Computed values

| compound | case | functional | intrinsic atomic orbital charge summed over the explicit outer waters [e] |
|---|---|---|---|
| aqueous [In(H3SiO4)(OH)(H2O)4]⁺ | octahedral, singlet, ligand bound by 1 O, protonated at O ×3; ligand, in any protonation state: silicate | ωB97M-V/SMD//B3LYP-D4 with 12 explicit outer waters | 0.38 |
| [CrO3F]- in aqueous media | tetrahedral, S = 0 | ωB97M-V/SMD//B3LYP-D4 with 12 explicit outer waters | -0.20 |
| monocation [Co(CHN4)(H2O)5]⁺ in water solution | octahedral, quartet, ligand bound by 1 ring N; ligand, in any protonation state: tetrazolate | ωB97M-V/SMD//B3LYP-D4 with 12 explicit outer waters | 0.24 |
| uncharged aqueous species [VCl2(H2O)4] | octahedral, S = 3/2 | ωB97M-V/SMD//B3LYP-D4 with 12 explicit outer waters | 0.15 |
| monocation [Au(C3H3O4)(OH)(H2O)2]⁺ in water solution | square planar, singlet, ligand bound by 1 carboxyl O, protonated at carboxyl O; ligand, in any protonation state: malonate | ωB97M-V/SMD//B3LYP-D4 with 12 explicit outer waters | 0.47 |
| aqueous [SiF2(OH)3]⁻ | trigonal bipyramidal, singlet | ωB97M-V/SMD//B3LYP-D4 with 12 explicit outer waters | -0.15 |
| uncharged aqueous species [WO2(C2H4NO2)(OH)(H2O)] | octahedral, singlet, ligand bound by 1 amine N and 1 carboxyl O; ligand, in any protonation state: glycinate | ωB97M-V/SMD//B3LYP-D4 with 12 explicit outer waters | 0.11 |
| aqueous [MoOCl2(OH)(H2O)2] | octahedral, doublet | ωB97M-V/SMD//B3LYP-D4 with 12 explicit outer waters | 0.24 |
| aqueous species GaCl6³⁻ | singlet octahedral complex | ωB97M-V/SMD//B3LYP-D4 with 12 explicit outer waters | -0.61 |
| monocation [Al(HCO3)(OH)(H2O)4]⁺ in water solution | octahedral, singlet, ligand bound by 1 O, protonated at O; ligand, in any protonation state: carbonate | ωB97M-V/SMD//B3LYP-D4 with 12 explicit outer waters | 0.42 |
| aqueous [Cu(C3H4N2)(H2O)3]⁺ | roughly seesaw, singlet, ligand bound by 1 ring N, protonated at ring N; ligand, in any protonation state: pyrazole | ωB97M-V/SMD//B3LYP-D4 with 12 explicit outer waters | 0.30 |
| aqueous [Ba(NO3)(H2O)8]⁺ | bicapped square antiprismatic, singlet, ligand bound by 2 O; ligand, in any protonation state: nitrate | ωB97M-V/SMD//B3LYP-D4 with 12 explicit outer waters | 0.32 |
| uncharged aqueous species [WOF3(OH)(H2O)] | singlet octahedral complex | ωB97M-V/SMD//B3LYP-D4 with 12 explicit outer waters | 0.31 |
| Co(NH3)5(H2O)³⁺ (aq) | singlet octahedral complex | ωB97M-V/SMD//B3LYP-D4 with 12 explicit outer waters | 0.47 |
| [Ga(C2H3N3)(OH)(H2O)4]2+ in water | octahedral, singlet, ligand bound by 1 ring N, protonated at ring N; ligand, in any protonation state: 1,2,3-triazole | ωB97M-V/SMD//B3LYP-D4 with 12 explicit outer waters | 0.62 |
| monocation [Mg(HO2)(H2O)5]⁺ in water solution | octahedral, singlet, ligand bound by 1 O, protonated at O; ligand, in any protonation state: peroxide | ωB97M-V/SMD//B3LYP-D4 with 12 explicit outer waters | 0.32 |
| uncharged aqueous species [Ni(H2PO4)2(H2O)4] | octahedral, triplet, ligand bound by 2 phosphoryl O, protonated at phosphoryl O ×4; ligand, in any protonation state: phosphate | ωB97M-V/SMD//B3LYP-D4 with 12 explicit outer waters | 0.24 |
| monocation [NiF(H2O)5]⁺ in water solution | geometry: octahedral, multiplicity: 3 | ωB97M-V/SMD//B3LYP-D4 with 12 explicit outer waters | 0.37 |
| aqueous [Cu(C6H4NO2)(H2O)] | T-shaped, singlet, ligand bound by 1 carboxyl O and 1 ring N; ligand, in any protonation state: picolinate | ωB97M-V/SMD//B3LYP-D4 with 12 explicit outer waters | -0.08 |
| [CoF4(H2O)2]- in aqueous media | singlet octahedral complex | ωB97M-V/SMD//B3LYP-D4 with 12 explicit outer waters | -0.13 |
| monocation [Co(NH3)2(OH)(H2O)3]⁺ in water solution | octahedral, S = 3/2 | ωB97M-V/SMD//B3LYP-D4 with 12 explicit outer waters | 0.02 |
| [FeCl4]²⁻ in aqueous solution | tetrahedral, quintet | ωB97M-V/SMD//B3LYP-D4 with 12 explicit outer waters | -0.46 |
| [Mn(C2H4O7P2)(H2O)4]²⁻ in aqueous solution | octahedral, sextet, ligand bound by 2 phosphoryl O, protonated at alcohol O; ligand, in any protonation state: 1-hydroxyethane-1,1-diphosphonate | ωB97M-V/SMD//B3LYP-D4 with 12 explicit outer waters | -0.61 |
| monocation [VO(H3SiO4)(OH)(H2O)3]⁺ in water solution | octahedral, singlet, ligand bound by 1 O, protonated at O ×3; ligand, in any protonation state: silicate | ωB97M-V/SMD//B3LYP-D4 with 12 explicit outer waters | 0.52 |
| aqueous [Cr(C2O4)(H2O)4]⁺ | octahedral, quartet, ligand bound by 2 carboxyl O; ligand, in any protonation state: oxalate | ωB97M-V/SMD//B3LYP-D4 with 12 explicit outer waters | 0.52 |
| [Cr(C3H4N2)(OH)(H2O)4]2+ in water | octahedral, quartet, ligand bound by 1 ring N, protonated at ring N; ligand, in any protonation state: pyrazole | ωB97M-V/SMD//B3LYP-D4 with 12 explicit outer waters | 0.61 |
| uncharged aqueous species [GeF(OH)3(H2O)] | singlet, trigonal-bipyramidal structure | ωB97M-V/SMD//B3LYP-D4 with 12 explicit outer waters | 0.13 |
| monocation [Bi(C4H4O6)(H2O)5]⁺ in water solution | pentagonal bipyramidal, singlet, ligand bound by 1 alcohol O and 1 carboxyl O, protonated at alcohol O and carboxyl O; ligand, in any protonation state: L-tartrate | ωB97M-V/SMD//B3LYP-D4 with 12 explicit outer waters | 0.28 |
| monocation [Fe(CN)(H2O)5]⁺ in water solution | octahedral, quintet, ligand bound by 1 C; ligand, in any protonation state: cyanide | ωB97M-V/SMD//B3LYP-D4 with 12 explicit outer waters | 0.30 |
| In(NH3)6³⁺ (aq) | singlet octahedral complex | ωB97M-V/SMD//B3LYP-D4 with 12 explicit outer waters | 0.29 |
| aqueous species ScF6³⁻ | singlet octahedral complex | ωB97M-V/SMD//B3LYP-D4 with 12 explicit outer waters | -0.68 |
| aqueous [LaF3(H2O)5] | dodecahedral, singlet | ωB97M-V/SMD//B3LYP-D4 with 12 explicit outer waters | 0.00 |